DFT results

[r2SCAN] fcc Ir [Fm-3m], +3.6% uniaxial strain along [001], other dimensions held: in-plane ρλ product = 3.936 10⁻¹⁶ Ω m², product of resistivity and electron mean free path along the c direction = 3.647 10⁻¹⁶ Ω m², total energy per atom referenced to zero strain = 34.09 meV atom⁻¹, uniaxial stress σ (positive in tension) = 20.45 GPa
[PBE] rhombohedral Mg₂TiSnO₆ [R3, #146]: average volume per atom = 11.1 A^3/atom